DFT results

HSE06 gives As4Ga4SZn (R3m) a highest vibration at Γ, without the longitudinal shift, in HSE06 of 347 cm⁻¹, a scattering efficiency of the strongest Raman line between 150 and 450 cm⁻¹ in HSE06 of 800.1 10⁻⁹ per cm and steradian, a scattering efficiency of all the Raman lines between 150 and 450 cm⁻¹, longitudinal ones aside, in HSE06 of 2944.8 10⁻⁹ per cm and steradian, a share of the strongest Raman line between 150 and 450 cm⁻¹ in the spectrum's area, in HSE06 of 25 % and a strongest Raman line between 150 and 450 cm⁻¹ in HSE06 of 275 cm⁻¹.
HSE06 gives BaCoF6 (R-3m) a highest vibration at Γ, without the longitudinal shift, in HSE06 of 631 cm⁻¹, a scattering efficiency of the strongest Raman line above 50 cm⁻¹ in HSE06 of 180.9 10⁻⁹ per cm and steradian, a scattering efficiency of all the Raman lines above 50 cm⁻¹, longitudinal ones aside, in HSE06 of 382.2 10⁻⁹ per cm and steradian, a share of the strongest Raman line in the spectrum's area, in HSE06 of 47 % and a frequency of the strongest Raman line in HSE06 of 612 cm⁻¹.